Computed values

r²SCAN+rVV10 gives MnClF (space group Pmmn) a density of 3.26 g/cm³ and a cohesive energy of 4.12 eV/atom.

GGA-PBE gives rhombohedral Ni7Ca3B2 (space group R-3m) a density of 5.63 g/cm³, a cohesive energy of 4.64 eV/atom and a states at Fermi level of 0.24 per eV per atom.

r²SCAN+U+rVV10 predicts that AgMnF4 (space group P-1) (remark: the magnetic order is undecided) has a net moment of 0.67 μB/atom.

r²SCAN gives hexagonal NiBe5N3 (space group P-6m2) a shear modulus of 61 GPa and a Young's modulus of 165 GPa.

r²SCAN gives NaCu4Se4 (space group P63/mmc) a density of 5.58 g/cm³, a cohesive energy of 3.36 eV/atom and a states at Fermi level of 0.27 per eV per atom.

r²SCAN predicts that trigonal AlLiCs2H6 (space group P-3m1) has a net moment of 0.00 μB/atom.

r²SCAN gives KPrBi6 (space group Fm-3m) an energy of formation of -0.34 eV/atom.

r²SCAN gives cubic Zn3Ru (space group Pm-3m) a computed band gap of 0.00 eV.

r²SCAN predicts that orthorhombic Si (space group Cmmm) (no spin) has a density of 2.26 g/cm³ and a cohesive energy of 4.60 eV/atom. When Si (Fd-3m) is measured, the density is 2329 kg/m³, or 2.329 g/cm³ (293 K) and the cohesive energy is 455.6 kJ/mol (heat of sublimation).

r²SCAN predicts that orthorhombic Pd3LaSi2 (space group Imma) has a density of 8.17 g/cm³, an energy above competing phases of 74 meV/atom, a cohesive energy of 5.09 eV/atom and a states at Fermi level of 0.48 per eV per atom.

r²SCAN predicts that hexagonal Hf6GeAs2 (space group P-62m) has an energy of formation of -0.79 eV/atom.

r²SCAN gives Ba2Co2O5 (space group Cc) a density of 5.97 g/cm³ and a cohesive energy of 5.14 eV/atom.